Computed values

Q: What does DFT (r2SCAN) give for Rb2NbCl6 (space group Fm-3m, No. 225) (at the lattice parameters of Rb2NbBr6)?
A: The Poisson's ratio νH in the Hill approximation is 0.179, the longitudinal sound speed in the polycrystalline material is 1.707 km s⁻¹, the isotropic aggregate VS is 1.067 km s⁻¹ and the Debye temperature from elastic constants is 109.0 K.

Q: What does hybrid DFT (HSE06) give for LiVPtZn (space group F-43m, No. 216) (at the lattice parameters of LiNbPtZn)?
A: The Poisson's ratio νH in the Hill approximation is 0.276, the longitudinal sound speed in the polycrystalline material is 4.323 km s⁻¹, the isotropic aggregate VS is 2.406 km s⁻¹ and the Debye temperature from elastic constants is 327.4 K.

Task: estimate the DFT-PBEsol result for BaSrAgAs (space group F-43m, No. 216).
Answer: Poisson's ratio νH in the Hill approximation 0.246, longitudinal sound speed in the polycrystalline material 3.496 km s⁻¹, isotropic aggregate VS 2.029 km s⁻¹ and Debye temperature from elastic constants 218.3 K

Task: estimate the BEEF-vdW result for Zn3CuO (space group Pm-3m, No. 221) (at the lattice parameters of Ni3CuO).
Answer: Poisson's ratio νH in the Hill approximation 0.404, longitudinal sound speed in the polycrystalline material 6.271 km s⁻¹, isotropic aggregate VS 2.513 km s⁻¹ and Debye temperature from elastic constants 379.6 K